Computed values

crystal  system  theory  remark  result
non-crystalline Al2O3 with 7.2 surface OH groups per square nanometer  benzoic acid adsorbed, 1.11 nm² supercell, gas pressure 10 Pa  transition-state theory on r²SCAN+rVV10  not checked against measurements; includes a surface proton's move; one patch of a glass that a learned potential made; the slab has a lower form  base-10 logarithm of the equilibrium fractional coverage of the intact adsorbate at 250 °C, without reactions 0.0
unsupported 5-cation-layer (111) slab cleaved from ferroelectric o-Hf0.5Zr0.5O2 (Pca21)  alternating hafnium and zirconium planes, polar along c, oxygen atoms added in peroxide form, 1 for every 45 Å² of each face  r²SCAN+rVV10  not checked against measurements; rough  E(triplet) − E(singlet) 3.2 eV
Pt(111) with adsorbed H2 and no other surface species or termination layer  coverage 0.94 per nm², reacted: split into 2 × H (on Pt), 1 H-H bond opened  vdW-DF2  the same calculation in r2SCAN+rVV10 missed its lab check; other products may be lower  reactive chemisorption energy, gas-phase reference (negative = exothermic) -0.30 eV
O + Ca system (two neutral atoms in free space)  lowest potential curve found, separated-atom asymptote set to zero  scalar-relativistic r²SCAN  not checked against measurements  energy relative to the separated atoms at R = 0.8 Å 71.95 eV; energy relative to the separated atoms at R = 0.9 Å 40.30 eV; energy relative to the separated atoms at R = 1 Å 22.69 eV; energy relative to the separated atoms at R = 1.1 Å 12.46 eV; energy relative to the separated atoms at R = 1.2 Å 6.030 eV; energy relative to the separated atoms at R = 1.3 Å 1.680 eV